DFT results

Crystal; Case; Functional; Remark; BE(O 1s) relative to E_vac of the surface prior to adsorption (single-line experimental calibration) [eV]; XPS chemical shift of O 1s from the substrate component [eV]; Initial-state component of the O 1s binding energy shift with respect to the substrate line [eV]; O 1s final-state shift vs. the substrate line [eV]
α-cristobalite SiO2(101) surface with 4.9 single silanol groups per nm²; "O atom (in C2H7HfO2S; bonded to C and Hf; one of 2 alike) of the adsorbed product of the step O-Hf(OMe)3* + H2S → O-Hf(OMe)2(SH)* + MeOH (earlier: Hf(OMe)4 monomer binds at O-H and loses OMe as MeOH), coverage 0.61 per nm²"; r2SCAN ΔSCF on r2SCAN+rVV10 geometries; "its lab check passed, but had no case like this; the product may have lower forms"; 537.20; -0.77; -0.33; -0.44